{"formula": "Pd3NiBa2Sb4", "sg": "P-4m2", "xc": "DFT-r2SCAN", "interband ε2 (3 eV)": 7.6, "interband ε2 (5 eV)": 8.4}
{"formula": "Zn2Pt5Ti", "sg": "I4/mmm", "xc": "DFT-r2SCAN", "interband ε2 (0.5 eV)": 52, "interband ε2 (0.75 eV)": 40, "interband ε2 (1 eV)": 21, "interband ε2 (1.25 eV)": 24, "interband ε2 (1.5 eV)": 35, "interband ε2 (2 eV)": 40}
{"formula": "Al5Ru6Nb", "sg": "Cmmm", "xc": "DFT-r2SCAN", "interband ε2 (0.5 eV)": 59, "interband ε2 (0.75 eV)": 28, "interband ε2 (1 eV)": 16, "interband ε2 (1.25 eV)": 9.6, "interband ε2 (1.5 eV)": 8.0, "interband ε2 (2 eV)": 8.8}
{"formula": "La2Rh3CuAs4", "sg": "P-4m2", "xc": "DFT-r2SCAN", "interband ε2 (0.5 eV)": 62, "interband ε2 (0.75 eV)": 37, "interband ε2 (1 eV)": 27, "interband ε2 (1.25 eV)": 23, "interband ε2 (1.5 eV)": 16, "interband ε2 (2 eV)": 9.1}
{"formula": "Ni2CaSb2", "sg": "P4/nmm", "xc": "DFT-r2SCAN", "interband ε2 (0.5 eV)": 64, "interband ε2 (0.75 eV)": 38, "interband ε2 (1 eV)": 24, "interband ε2 (1.25 eV)": 17, "interband ε2 (1.5 eV)": 11, "interband ε2 (2 eV)": 8.3}
{"formula": "Ni6Mg2B", "sg": "Fm-3m", "xc": "DFT-r2SCAN", "interband ε2 (0.5 eV)": 41, "interband ε2 (0.75 eV)": 63, "interband ε2 (1 eV)": 78, "interband ε2 (1.25 eV)": 46, "interband ε2 (1.5 eV)": 26, "interband ε2 (2 eV)": 17}
{"formula": "Au3Rh2Zr3", "sg": "P-62m", "xc": "DFT-r2SCAN", "interband ε2 (0.5 eV)": 66, "interband ε2 (0.75 eV)": 46, "interband ε2 (1 eV)": 43, "interband ε2 (1.25 eV)": 40, "interband ε2 (1.5 eV)": 23, "interband ε2 (2 eV)": 16}
{"formula": "Ta4C2PS", "sg": "P-6m2", "xc": "DFT-r2SCAN", "interband ε2 (0.5 eV)": 38, "interband ε2 (0.75 eV)": 44, "interband ε2 (1 eV)": 64, "interband ε2 (1.25 eV)": 46, "interband ε2 (1.5 eV)": 31, "interband ε2 (2 eV)": 14}
{"formula": "TaBi6O12", "sg": "R-3", "xc": "DFT-r2SCAN", "interband ε2 (0.5 eV)": 4.5, "interband ε2 (0.75 eV)": 1.9, "interband ε2 (1 eV)": 1.6, "interband ε2 (1.25 eV)": 1.7, "interband ε2 (1.5 eV)": 1.3, "interband ε2 (2 eV)": 0.47}
{"formula": "Pt2Pd10La", "sg": "Fmmm", "xc": "DFT-r2SCAN", "interband ε2 (0.5 eV)": 123, "interband ε2 (0.75 eV)": 71, "interband ε2 (1 eV)": 48, "interband ε2 (1.25 eV)": 35, "interband ε2 (1.5 eV)": 28, "interband ε2 (2 eV)": 19}
{"formula": "Pd2LaSb", "sg": "R-3m", "xc": "DFT-r2SCAN", "interband ε2 (0.5 eV)": 8.7, "interband ε2 (0.75 eV)": 25, "interband ε2 (1 eV)": 33, "interband ε2 (1.25 eV)": 20, "interband ε2 (1.5 eV)": 19, "interband ε2 (2 eV)": 7.7}
{"formula": "PdRhTi4", "sg": "Cmmm", "xc": "DFT-r2SCAN", "interband ε2 (3 eV)": 12, "interband ε2 (5 eV)": 9.0}
{"formula": "InAgLa2", "sg": "Fm-3m", "xc": "DFT-r2SCAN", "interband ε2 (0.5 eV)": 32, "interband ε2 (0.75 eV)": 61, "interband ε2 (1 eV)": 37, "interband ε2 (1.25 eV)": 27, "interband ε2 (1.5 eV)": 23, "interband ε2 (2 eV)": 18}
{"formula": "InNb3", "sg": "P4/mmm", "xc": "DFT-r2SCAN", "interband ε2 (0.5 eV)": 47, "interband ε2 (0.75 eV)": 37, "interband ε2 (1 eV)": 38, "interband ε2 (1.25 eV)": 40, "interband ε2 (1.5 eV)": 35, "interband ε2 (2 eV)": 31}
{"formula": "Mg2AgZn3", "sg": "R-3m", "xc": "DFT-r2SCAN", "interband ε2 (3 eV)": 9.6, "interband ε2 (5 eV)": 2.0}
{"formula": "Pd5ScTe", "sg": "P4/mmm", "xc": "DFT-r2SCAN", "interband ε2 (0.5 eV)": 45, "interband ε2 (0.75 eV)": 34, "interband ε2 (1 eV)": 25, "interband ε2 (1.25 eV)": 40, "interband ε2 (1.5 eV)": 45, "interband ε2 (2 eV)": 27}
{"formula": "La4GeSbTe2", "sg": "P2/m", "xc": "r2SCAN+rVV10", "interband ε2 (0.5 eV)": 1.7, "interband ε2 (0.75 eV)": 0.45, "interband ε2 (1 eV)": 1.4, "interband ε2 (1.25 eV)": 5.7, "interband ε2 (1.5 eV)": 8.0, "interband ε2 (2 eV)": 6.5}
{"formula": "Ru2MnV3", "sg": "P4/mmm", "xc": "DFT-r2SCAN", "interband ε2 (3 eV)": 31, "interband ε2 (5 eV)": 12}
{"formula": "Al2NiDy", "sg": "Cmcm", "xc": "DFT-r2SCAN", "interband ε2 (0.5 eV)": 38, "interband ε2 (0.75 eV)": 22, "interband ε2 (1 eV)": 20, "interband ε2 (1.25 eV)": 29, "interband ε2 (1.5 eV)": 29, "interband ε2 (2 eV)": 19}
{"formula": "Au2LaGeSi", "sg": "I4mm", "xc": "DFT-r2SCAN", "interband ε2 (3 eV)": 15, "interband ε2 (5 eV)": 7.3}
{"formula": "Sn2Mg2CaSr", "sg": "P3m1", "xc": "DFT-r2SCAN", "interband ε2 (0.5 eV)": 0.68, "interband ε2 (0.75 eV)": 0.41, "interband ε2 (1 eV)": 0.78, "interband ε2 (1.25 eV)": 6.4, "interband ε2 (1.5 eV)": 11, "interband ε2 (2 eV)": 39}
{"formula": "millerite (NiS)", "sg": "R3m", "xc": "DFT-r2SCAN", "interband ε2 (3 eV)": 8.2, "interband ε2 (5 eV)": 6.1}
{"formula": "Sc3SiC", "sg": "P4/mbm", "xc": "DFT-r2SCAN", "interband ε2 (3 eV)": 14, "interband ε2 (5 eV)": 8.0}
{"formula": "Ga2Mg3Y2", "sg": "C2/m", "xc": "DFT-r2SCAN", "interband ε2 (0.5 eV)": 55, "interband ε2 (0.75 eV)": 46, "interband ε2 (1 eV)": 36, "interband ε2 (1.25 eV)": 21, "interband ε2 (1.5 eV)": 19, "interband ε2 (2 eV)": 17}